First-principles data

[r2SCAN] NiIr2F9 in P321: Ni-site μ_spin magnitude (incl. SOC) = 1.71 Bohr magnetons, Ir-site μ_spin magnitude (incl. SOC) = 0.01 Bohr magnetons, total spin magnetic moment with spin-orbit coupling = 1.98 μB per formula unit
[r²SCAN with HSE06 band edges] CdBeGe2P4 in #82, Be vacancy, at the allowed chemical potentials that minimize its formation energy (remark: further charges may be stable): formation energy for EF in the middle of the band gap = 1.25 eV